Simulation summary

Crystal  Symmetry  System  Method  Result
YTi2B2  #139  cell parameters taken from LaTi2B2  TM  density of states within about 0.2 eV of the Fermi level 0.905 states/eV per atom
FeNi5  #189  -  PBEsol  transverse speed of sound in a polycrystal 3.215 km/s; elastic Debye temperature 489.0 K
calcium fluorosilicate  #148  -  WC  calculated band gap 7.72 eV
Pt3Cu2  #166  at a pressure of 5 GPa  HISS  calculated band gap 0.00 eV
NiVO4  C2/m  +1.5% uniaxial strain along [010]  PBEsol+DMFT  largest lasting moment of a d shell in the paramagnet 0.834 μB; largest instantaneous moment of a d shell 1.448 μB; mass enhancement of the quasiparticles 2.846
La3CuTiS7  P63  -  PBEsol  static dielectric constant 16.7
Mg2CdHgSe4  #121  -  mTASK  electron effective mass 0.23 electron masses
SiGe  R3m  -  r2SCAN  formation energy 0.01 eV per atom